Calculations on the (1 1 0) surface of GaNi2Mg (P4/mmm) (6.2 Å thick film) with MS-PBEl (remark: doubtful) yield a density of states within about 0.2 eV of the Fermi energy of 0.713 states/eV per atom. Calculations on the (1 1 0) surface of Zn2IrTi (F-43m) (6.5 Å thick film) with r²SCAN+SOC (remark: doubtful: the cell's symmetry or starting geometry may have kept it from a lower structure) yield a density of states within about 0.2 eV of the Fermi energy of 0.759 states/eV per atom. Calculations on Bi4La5Sb (Immm) with WC yield a density of states within about 0.4 eV of the Fermi energy of 0.216 states/eV per atom. Calculations on Al3InP2As2 (Cm) with HSE06 yield a computed band gap of 2.15 eV.